Task: estimate the r²SCAN on HSE06 geometries result for Hf on Al's site next to a vacancy of Al in α-Al2O3 [R-3c] (charge -3, spin 1/2, about C1 symmetry, nucleus: O with 3 Al at 1.84 to 1.91 Å and 1 Hf at 2.11 Å, 2.11 Å from the atom with the most spin) (remark: in a test radical the isotropic part was over 25% off the all-electron value).
Answer: isotropic ¹⁷O hyperfine coupling a -3.88 MHz and axial ¹⁷O hyperfine coupling b (A∥ = a + 2b) -5.76 MHz